DFT results

## α-cristobalite SiO₂(101) with 4.9 Q³ silanols/nm², C atom (in C8H13HfO; bonded to 3 C and Hf) of the adsorbed product of the step O-H* + Hf(MeCp)2Me(OMe) → O-Hf(MeCp)Me(OMe)* + MeCpH, surface concentration Γ = 0.61 nm⁻²
PBEsol ΔSCF on r²SCAN+rVV10 geometries results
remark: its lab check passed, but had no case like this; the product may have lower forms
core-level C 1s binding energy (from the vacuum level of the adsorbate-free surface, calibrated to one measured line): 290.43 eV

## melt-quenched amorphous InGaZnO₄ (quench rate 3 K/ps), Zn atom (with a share of the trapped electrons; neighbours O at 1.97, 1.98 and 1.99 Å; nearest metal In at 2.58 Å; 1.99 Å from the defect) at an O vacancy (charge 0; the missing O was bonded to 1 In, 1 Ga and 1 Zn; nearest metals In at 1.7 Å, Zn at 2.0 Å, Ga at 2.1 Å, Zn at 2.8 Å and Ga at 3.1 Å)
DFT (r2SCAN) results
remark: such values missed their lab check; a learned potential made the glass; it may ionize in a larger cell
quadrupole coupling C_Q of ⁶⁷Zn: 11.6 MHz
field-gradient asymmetry η: 0.35

## COOH on Ni-terminated δ-Ni₂Si(100), indexed with b < a < c
optB88-vdW//rev-vdW-DF2 results
remark: the same calculation in rev-vdW-DF2 missed its lab check
formation energy (against H2O(g), CH4(g) and H2(g)): 1.17 eV

## a-WO₃ surface (4.1 OH nm⁻²) representing the native oxide of tungsten, reaction O-H* + MoOF4 → O-MoOF3* + HF, lateral cell area 1.46 nm², under 10 Pa of gas
transition-state theory on optB88-vdW//r²SCAN+rVV10 results
remark: r2SCAN+rVV10 missed its lab check on sticking probabilities; an unconfirmed saddle; an upper limit; one patch of a glass that a learned potential made; with estimated vibrations
log10 of the net rate per site in s⁻¹, ignoring competing reactions (150 °C): 4.2
log10 of the net rate per site in s⁻¹, ignoring competing reactions (250 °C): 4.0
log10 of the net rate per site in s⁻¹, ignoring competing reactions (350 °C): 3.8
log10 of the net rate per site in s⁻¹, ignoring competing reactions (450 °C): 3.6